Simulation summary

* Sr/Si co-substituted wurtzite AlN with cation-site fractions of 8.33% Sr and 8.33% Si, stress-free, one quasi-random Al40Sr4Si4N48 cell: r2SCAN+rVV10 average Bader charge of Al 2.49 e, average Bader charge of Sr 1.40 e, average Bader charge of Si 3.12 e, average Bader charge of N -2.45 e
* monoclinic HfO2 in P21/c, Mo on Hf's site, charge -3, spin 1/2, about C1 symmetry, nucleus: Hf with 7 O at 2.04 to 2.26 Å, 3.82 Å from the atom with the most spin: HSE06 (remark: hardly checked against measurements for such a metal; this charge is never the stable one; the isotropic part lacks core polarization) A<sub>iso</sub>(¹⁷⁷Hf) 8.32 MHz, ¹⁷⁷Hf anisotropic hyperfine parameter b (A∥ = a + 2b) 0.43 MHz
* N<sub>2</sub> on NH-terminated TiN(111), with 1 ML NH in the next-layer N sites, coverage 1.08 per nm², intact: r2SCAN+rVV10 (remark: not checked against measurements; an idealized termination) ΔE<sub>ads</sub> (negative means binding) -0.12 eV
* a-SiO<sub>2</sub> with an OH site density of 4.1 sites/nm², reaction O-H* + RuO4 → O-RuO3(OH)* at a full inhibitor layer of (dimethylamino)trimethylsilane (bound by SiMe3(NMe2) + H* → SiC3H9* + C2H7N; 2.8 per nm²), 1.45 nm² cell, gas at 10 Pa: transition-state theory on rev-vdW-DF2//r2SCAN+rVV10 (remark: not checked against measurements; one patch of a glass that a learned potential made; the slab has a lower form; with estimated vibrations) log10 of the rate constant from the adsorbed state in s⁻¹ at 250 °C -5.3
* bilayer-stepped 4H-SiC(0001), otherwise H-saturated, reaction SiF4(g) → SiF3* + F* (dissociative adsorption; SiF3 goes to the C atom and F to the Si atom) at an atom of a step's edge and a top atom bonded to it (bare C and bare Si), 2.62 nm² cell: r2SCAN+rVV10 transition-state interatomic distance of the Si–C bond made in the reaction 2.87 Å, transition-state interatomic distance of the F–Si bond made in the reaction 2.10 Å, d(Si–F) at the TS (bond cleaved) 1.64 Å, minimum possible magnitude of the imaginary frequency at the saddle point 102 cm-1
* single gas-phase pair of neutral Kr and Lu atoms, lowest electronic state found, classical scattering by the repulsive part of the potential, by centre-of-mass energy: scalar-relativistic LDA (remark: not checked against measurements) momentum-transfer cross section at 100 eV 5.04 Å², momentum-transfer cross section at 300 eV 3.14 Å², momentum-transfer cross section at 1000 eV 1.75 Å², momentum-transfer cross section at 3000 eV 0.975 Å²
* Zn/Zr co-substituted wurtzite GaN with cation-site fractions of 8.33% Zn and 8.33% Zr, (0001) film at -2% biaxial strain, one quasi-random Ga40Zn4Zr4N48 cell, single domain: PBEsol (remark: not checked against measurements) elastic stiffness coefficient c11 (Voigt notation) 334 GPa, elastic stiffness coefficient c12 (Voigt notation) 156 GPa, elastic stiffness coefficient c13 (Voigt notation) 113 GPa, elastic stiffness coefficient c33 (Voigt notation) 356 GPa, elastic stiffness coefficient c44 (Voigt notation) 73 GPa
* adsorbate-free Co(0001), F atom (bonded to 3 Co of the surface; one of 3 alike) of reacted ClF3 (split into Cl (on Co) and 3 × F (on Co)), coverage 1.19 per nm²: RPBE ΔSCF on r2SCAN+rVV10 geometries (remark: its lab check passed, but had no case like this; other products may be lower) F 1s core-level binding energy relative to E<sub>F</sub> (calibrated against one experimental peak) 683.73 eV
* transition state of the gas-phase ligand metathesis of NbCl<sub>5</sub> with Al(CH<sub>3</sub>)<sub>3</sub> yielding Nb(CH<sub>3</sub>)Cl<sub>4</sub> and Al(CH<sub>3</sub>)<sub>2</sub>Cl, singlet path, step 2 of 2: ωB97X-D3(BJ) magnitude of ν<sub>imag</sub> 74 cm-1, Hirshfeld partial charge summed over the first reactant's atoms -0.08 e
* Mg2Cu in Fddd, r2SCAN structure, axes a < b < c: HSE06 + Boltzmann transport with a constant mean free path (remark: the same calculation in r2SCAN missed its lab check) ordinary Hall coefficient R<sub>0</sub> at 295 K in a weak field parallel to a (negative for electron-like carriers) 1.36 ×10⁻¹⁰ m³/C, 295 K ordinary Hall coeff. (low field, B along b, − for electrons, + for holes) 1.05 ×10⁻¹⁰ m³/C, weak-field ordinary Hall constant at 295 K for a c-axis field (positive if hole-like) -3.46 ×10⁻¹⁰ m³/C, ordinary R<sub>H</sub> at 295 K (low-field limit, directional average, negative if electron-like) -0.351 ×10⁻¹⁰ m³/C
* wolfram in No. 229, I<sub>W</sub> center: r2SCAN relaxation volume in a 216-site supercell 4.8 Å³, shortest defect–W distance 2.79 Å, net atomic charge of the I defect atom from Bader analysis -0.57 e
* ordered In<sub>0.125</sub>Al<sub>0.875</sub>N in No. 8, Fe<sub>In</sub> center, an ordered alloy, with chemical potentials relative to the elements of -0.05 eV for Fe and 0 eV for In: r2SCAN with HSE06 band edges (remark: an unsure finite-size correction; not checked against measurements) ΔE<sub>f</sub>(q = -2) with the Fermi energy at the VBM 9.06 eV
* the gas-phase dissociative ionization e⁻ + AlMe(iPr) → Al(iPr)⁺ + CH3 + 2 e⁻: B2GP-PLYP-D3(BJ)//ωB97X-D3(BJ) (remark: not checked against measurements) thermochemical threshold at 0 K 8.99 eV
* wurtzite gallium mononitride, N<sub>i</sub>–Al<sub>Ga</sub> complex, charge +2, spin 1/2, about C1 symmetry, nucleus: Ga with 4 N at 1.89 to 2.06 Å, 2.84 Å from the atom with the most spin: PBEsol on HSE06 geometries (remark: the isotropic part lacks core polarization) ⁶⁹Ga isotropic hyperfine coupling 117 MHz, ⁶⁹Ga anisotropic hyperfine parameter b (A∥ = a + 2b) 25.7 MHz
* gas-phase dissociative ionization e⁻ + Rh(hfac)(C2H4) → Rh(C2H4)⁺ + hfac + 2 e⁻, hfac: hexafluoroacetylacetonato: ωB97M-V//ωB97X-D3(BJ) (remark: not checked against measurements) thermochemical threshold at 0 K 10.72 eV
* rutile-phase TiO<sub>2</sub> containing 1 In and 1 Sb in place of Ti atoms per 8 formula units, lowest arrangement found, stress-free, space group Cm, the ideal rutile cell's axes a ≤ b, single domain at 0 K and fixed strain: PBEsol (remark: the same calculation in r2SCAN+rVV10 missed its lab check; the cell is polar, so this may be a frozen ferroelectric's response; undoped rutile TiO2 comes out much too soft) effective k value along c over ±1 MV/cm 163, field-induced polarisation along c at 1 MV/cm, stiffer sense 9.42 μC cm⁻², stored energy per unit volume at 1 MV/cm applied along c in the stiffer sense 4.25 J/cm³, field-induced polarisation along c at 1 MV/cm, softer sense 19.30 μC cm⁻², electrostatic energy density stored under a field of 1 MV/cm applied in the softer sense of the c axis 10.16 J/cm³